First-principles data

With r2SCAN+SOC, we obtain for neutral Hf on the Zr site in ordered Hf0.5Zr0.5Ir2Zn (P4/mmm) (simulation box of 32 atoms) (remark: doubtful) an average DOS within approximately ±0.4 eV of the Fermi level of 0.174 states/eV per atom.